Computed values

formula & case & method & remark & C_Q(¹¹⁵In) [MHz] \\
\hline
a-InGaZnO₄ obtained at a quenching rate of 270 K ps⁻¹ & In atom (bonded to 5 O at 2.05 to 2.32 Å), defect-free, melt-quenched sample 6 & r2SCAN with semicore states & such values missed their lab check, which had only other elements; a learned potential made the glass & -279 \\